RPBE-D3//r2SCAN+rVV10 predicts that phenol adsorbed on hydroxylated anatase TiO2(001), with 4.7 terminal OH per nm² (molecular adsorbate, areal density 0.78 nm⁻²) (remark: not checked against measurements; the real surface's reconstruction is left out) has an adsorption energy (negative if bound) of -0.93 eV.
r2SCAN+rVV10 predicts that Ti(C5Me5)(OMe)3 adsorbed on bare C54-TiSi2(001) (molecular adsorbate, areal density 0.64 nm⁻²) (remark: not checked against measurements; partly dissociated, with a bond stretched by over 18%; the thin slab distorts; the surface is metastable, as it has a lower form) has an adsorption energy (negative if bound) of -3.34 eV.
HSE06-D3//r2SCAN+rVV10 gives acetic acid adsorbed on Si(111), with one H on each top Si atom (coverage 0.87 per nm², intact) (remark: not checked against measurements; at best metastable, as a reacted form is lower in r2SCAN+rVV10) an adsorption energy (negative if bound) of -0.25 eV.
ωB97M-V//r2SCAN+rVV10 gives SiH2I2 adsorbed on hydroxylated α-cristobalite SiO2(101) with 4.9 single Si–OH groups per nm² (molecular adsorbate, areal density 0.61 nm⁻²) (remark: the same calculation in r2SCAN+rVV10 missed its lab check) an adsorption energy (negative if bound) of -0.55 eV.